Simulation summary

Crystal	Space group	Case	Functional	Remark	ΔE_f [eV]
Ge2Si	C2/m	neutral Ge-on-Si antisite, under +0.5% of biaxial strain in the (001) plane ({311} on the underlying cubic axes), 36-atom cell, Ge-rich	PET-OMat-S (machine-learned potential)	-	0.05
Hf2TiCN2	P3m1, #156	neutral nitrogen vacancy (next to 6 Hf), 24 atoms per supercell, pure elements as reference	r²SCAN	-	3.93
LiScO2	I41/amd	neutral O vacancy, 32-atom cell, from the pure elements	GGA-PBEsol	-	6.86
C49 HfSi2	Cmcm	neutral Hf-on-Si antisite (next to 6 Hf and 2 Si), 30-atom cell, Si-rich	WC	doubtful: it includes the strain energy of another functional's geometry	3.21
ordered CuGa0.5Al0.5O2	P-3m1, #164	neutral oxygen vacancy (next to 3 Al and 1 Cu), 32 atoms per supercell, pure elements as reference	r²SCAN	doubtful: it includes the strain energy of another functional's geometry	6.16
ordered SnS1.5Te0.5	P3m1, #156	neutral tin vacancy (next to 3 S and 3 Te), 24 atoms per supercell, pure elements as reference	PET-OMAD-S (machine-learned potential)	doubtful: it includes the strain energy of another functional's geometry	1.49
ordered Ge0.5Si0.5O2	P21, #4	neutral germanium-on-silicon antisite, 24 atoms per supercell, pure elements as reference	SevenNet-0 (machine-learned potential)	-	3.59
SrInSn	P63/mmc, #194	neutral strontium vacancy (next to 6 Sn), 36 atoms per supercell, pure elements as reference	SCAN	doubtful: it includes the strain energy of another functional's geometry	2.68